Simulation summary

compound & space group & system & theory & result \\
\hline
Ti2ZrPb3O9 & Pmm2, orthorhombic & F substituting for O (site 2 of 6), site fraction 1/18 & GGA-PBEsol & unit-cell edge length a 3.978 angstrom; b lattice parameter 12.39 angstrom; c lattice constant 3.979 angstrom; doped-site bond distance d_avg, averaged over the 2 nearest neighbours 2.264 angstrom; relative change in mean atomic volume -1.840 % \\
NbRuBa2O6 & P4/mmm, tetragonal & N substituting for O (next to 2 Nb), 16.7% N doping & GGA-PBE & unit-cell edge length a 4.108 angstrom; c lattice constant 8.137 angstrom; doped-site bond distance d_avg, averaged over the 2 nearest neighbours 2.072 angstrom; relative change in mean atomic volume 0.998 % \\